{"compound": "type-II clathrate Ge", "space_group": "Fd-3m", "system": "(100) surface, ending in 2 Ge over 4 Ge, from the bulk band edges", "observed": "Ge (phase not stated): ionisation energy 4.8 eV (photothreshold)", "method": "r²SCAN", "E_vac − E_VBM [eV]": 5.50}